First-principles data

1. O-precovered Ru(0001) (0.25 ML, hcp sites, 2×2), surface Ru atom (bonded to H and 9 Ru; 1.2 Å below the adsorbate-free surface's top heavy atom; one of 2 alike) beside reacted SiH3(NMe2) (split into C2H7NSi (on Ru) and 2 × H (on Ru)), surface coverage 0.99 nm⁻²: r2SCAN ΔSCF on r2SCAN+rVV10 geometries (remark: its lab check passed, but had no case like this; other products may be lower) Ru 3d5/2 core-level binding energy relative to E$_{F}$ (calibrated against one experimental peak) 279.53 eV, Ru 3d5/2 CLS relative to the substrate component -0.46 eV, Ru 3d5/2 CLS in the initial-state approximation, relative to the substrate peak -0.40 eV, screening component of the substrate-referenced ruthenium 3d5/2 binding-energy shift -0.06 eV